α-Sr2CrO4 [I4/mmm], (001) surface, 6.4 Å film / DFT-PBE / specific surface energy: 0.58 J/m2
Be2 I1 P1 [R3m], sheet, N = 2 layers / PBEsol+SOC (remark: doubtful) / electron affinity (EA): 4.74 eV
Hf3Si3N8 [Pm] / PET-OMat-S (machine-learned potential) / cell volume per atom: 13.6 Å3/atom
Ge1 Pd1 Ti1 [P31m], neutral carbon interstitial, supercell size: 27 atoms, reference: pure elements / PET-OMat-S (machine-learned potential) / formation energy E_f: 1.50 eV